r2SCAN+rVV10 gives InZrCu4 (space group F-43m) a volume of 14.4 Å^3/atom.